tetragonal Hg3MgTe4 in I-42m by r²SCAN shifted to the HSE06 gap+SOC -> calculated excess of the optical onset over the energy gap 0.00 eV, energy at which direct absorption first reaches 10 per micrometre 1.99 eV, direct absorption coefficient at 589 nm 14 per μm, η_max of an ideal 0.5 μm thick solar cell (direct transitions only) 16.0 %
monoclinic Bi3Sr6Sb in P21/c by r²SCAN shifted to the HSE06 gap+SOC -> calculated excess of the optical onset over the energy gap 0.00 eV, energy at which direct absorption first reaches 10 per micrometre 1.57 eV, direct absorption coefficient at 589 nm 29 per μm, η_max of an ideal 0.5 μm thick solar cell (direct transitions only) 16.6 %
monoclinic Np2BiNa3Se6 in C2/m by r²SCAN+rVV10 shifted to the HSE06 gap -> calculated excess of the optical onset over the energy gap 0.14 eV, energy at which direct absorption first reaches 10 per micrometre 2.61 eV, direct absorption coefficient at 589 nm 0.00 per μm, η_max of an ideal 0.5 μm thick solar cell (direct transitions only) 11.5 %
rhombohedral TbSm3K4Te8 in R-3m by r²SCAN+rVV10 shifted to the HSE06 gap (remark: 4f levels left out) -> calculated excess of the optical onset over the energy gap 0.84 eV, energy at which direct absorption first reaches 10 per micrometre 2.81 eV, direct absorption coefficient at 589 nm 0.017 per μm, η_max of an ideal 0.5 μm thick solar cell (direct transitions only) 6.3 %
monoclinic Pb5SrS6 in C2/m by r²SCAN shifted to the HSE06 gap+SOC -> calculated excess of the optical onset over the energy gap 0.18 eV, energy at which direct absorption first reaches 10 per micrometre 1.70 eV, direct absorption coefficient at 589 nm 22 per μm, η_max of an ideal 0.5 μm thick solar cell (direct transitions only) 27.8 %
monoclinic Sn2ZrCu2S5 in C2/m by r²SCAN shifted to the HSE06 gap -> calculated excess of the optical onset over the energy gap 0.86 eV, energy at which direct absorption first reaches 10 per micrometre 2.01 eV, direct absorption coefficient at 589 nm 14 per μm, η_max of an ideal 0.5 μm thick solar cell (direct transitions only) 10.9 %
SrRu(BO3)2 in R-3 by r²SCAN shifted to the HSE06 gap -> calculated excess of the optical onset over the energy gap 0.08 eV, energy at which direct absorption first reaches 10 per micrometre 3.48 eV, direct absorption coefficient at 589 nm 0.00 per μm, η_max of an ideal 0.5 μm thick solar cell (direct transitions only) 12.8 %
trigonal PuBi2Ba3O9 in P-3m1 by r²SCAN shifted to the HSE06 gap -> calculated excess of the optical onset over the energy gap 0.17 eV, energy at which direct absorption first reaches 10 per micrometre 1.64 eV, direct absorption coefficient at 589 nm 26 per μm, η_max of an ideal 0.5 μm thick solar cell (direct transitions only) 24.8 %
monoclinic DyPm2Rb3Te6 in C2/m by r²SCAN+rVV10 shifted to the HSE06 gap (remark: 4f levels left out) -> calculated excess of the optical onset over the energy gap 0.83 eV, energy at which direct absorption first reaches 10 per micrometre 2.84 eV, direct absorption coefficient at 589 nm 0.00 per μm, η_max of an ideal 0.5 μm thick solar cell (direct transitions only) 5.4 %
orthorhombic MnLi2H5 in Pmn21 by r²SCAN shifted to the HSE06 gap -> calculated excess of the optical onset over the energy gap 0.04 eV, energy at which direct absorption first reaches 10 per micrometre 1.52 eV, direct absorption coefficient at 589 nm 38 per μm, η_max of an ideal 0.5 μm thick solar cell (direct transitions only) 30.9 %
monoclinic CrTlNa2Cl8 in P2/m by r²SCAN+U+rVV10 shifted to the HSE06 gap -> calculated excess of the optical onset over the energy gap 0.41 eV, energy at which direct absorption first reaches 10 per micrometre 3.88 eV, direct absorption coefficient at 589 nm 0.00 per μm, η_max of an ideal 0.5 μm thick solar cell (direct transitions only) 5.8 %
triclinic NiFe3Cr2P6O24 in P1 by r²SCAN+U shifted to the HSE06 gap -> calculated excess of the optical onset over the energy gap 0.00 eV, energy at which direct absorption first reaches 10 per micrometre 1.55 eV, direct absorption coefficient at 589 nm 9.1 per μm, η_max of an ideal 0.5 μm thick solar cell (direct transitions only) 30.8 %
monoclinic Pm2LaRb3Te6 in C2/m by r²SCAN+rVV10 shifted to the HSE06 gap (remark: 4f levels left out) -> calculated excess of the optical onset over the energy gap 0.67 eV, energy at which direct absorption first reaches 10 per micrometre 2.82 eV, direct absorption coefficient at 589 nm 0.00 per μm, η_max of an ideal 0.5 μm thick solar cell (direct transitions only) 6.5 %
monoclinic SrN in C2/m by r²SCAN shifted to the HSE06 gap -> calculated excess of the optical onset over the energy gap 0.15 eV, energy at which direct absorption first reaches 10 per micrometre 1.25 eV, direct absorption coefficient at 589 nm 18 per μm, η_max of an ideal 0.5 μm thick solar cell (direct transitions only) 27.1 %
SrAlGeH in P3m1 by r²SCAN shifted to the HSE06 gap -> calculated excess of the optical onset over the energy gap 0.56 eV, energy at which direct absorption first reaches 10 per micrometre 2.30 eV, direct absorption coefficient at 589 nm 7.5 per μm, η_max of an ideal 0.5 μm thick solar cell (direct transitions only) 16.8 %
monoclinic AmNi4O8 in C2/m by r²SCAN+U shifted to the HSE06 gap -> calculated excess of the optical onset over the energy gap 0.12 eV, energy at which direct absorption first reaches 10 per micrometre 1.89 eV, direct absorption coefficient at 589 nm 22 per μm, η_max of an ideal 0.5 μm thick solar cell (direct transitions only) 26.3 %
monoclinic MoFe2Sr3O9 in C2/m by r²SCAN+U shifted to the HSE06 gap -> calculated excess of the optical onset over the energy gap 0.49 eV, energy at which direct absorption first reaches 10 per micrometre 3.42 eV, direct absorption coefficient at 589 nm 0.00 per μm, η_max of an ideal 0.5 μm thick solar cell (direct transitions only) 8.3 %
BaLaAuTe3 in P21/m by r²SCAN+rVV10 shifted to the HSE06 gap -> calculated excess of the optical onset over the energy gap 0.74 eV, energy at which direct absorption first reaches 10 per micrometre 2.58 eV, direct absorption coefficient at 589 nm 5.2 per μm, η_max of an ideal 0.5 μm thick solar cell (direct transitions only) 15.9 %
orthorhombic C8H4ClNO2 in Pna21 by r²SCAN+rVV10 shifted to the HSE06 gap -> calculated excess of the optical onset over the energy gap 0.01 eV, energy at which direct absorption first reaches 10 per micrometre 3.72 eV, direct absorption coefficient at 589 nm 0.00 per μm, η_max of an ideal 0.5 μm thick solar cell (direct transitions only) 9.6 %
Mg2ZnAs2 in Ibam by r²SCAN shifted to the HSE06 gap -> calculated excess of the optical onset over the energy gap 0.45 eV, energy at which direct absorption first reaches 10 per micrometre 2.25 eV, direct absorption coefficient at 589 nm 9.5 per μm, η_max of an ideal 0.5 μm thick solar cell (direct transitions only) 3.8 %
monoclinic Zr2NaK3Te6 in C2/m by r²SCAN+rVV10 shifted to the HSE06 gap -> calculated excess of the optical onset over the energy gap 0.34 eV, energy at which direct absorption first reaches 10 per micrometre 1.95 eV, direct absorption coefficient at 589 nm 37 per μm, η_max of an ideal 0.5 μm thick solar cell (direct transitions only) 20.4 %
Ca3CoN3 in P63/m by r²SCAN shifted to the HSE06 gap -> calculated excess of the optical onset over the energy gap 0.07 eV, energy at which direct absorption first reaches 10 per micrometre 2.19 eV, direct absorption coefficient at 589 nm 0.00 per μm, η_max of an ideal 0.5 μm thick solar cell (direct transitions only) 19.4 %
PdO2 in P-3m1 by r²SCAN+rVV10 shifted to the HSE06 gap -> calculated excess of the optical onset over the energy gap 0.42 eV, energy at which direct absorption first reaches 10 per micrometre 3.02 eV, direct absorption coefficient at 589 nm 0.00 per μm, η_max of an ideal 0.5 μm thick solar cell (direct transitions only) 5.0 %
monoclinic Cu2O5As in Pc by r²SCAN shifted to the HSE06 gap -> calculated excess of the optical onset over the energy gap 0.08 eV, energy at which direct absorption first reaches 10 per micrometre 1.38 eV, direct absorption coefficient at 589 nm 41 per μm, η_max of an ideal 0.5 μm thick solar cell (direct transitions only) 31.2 %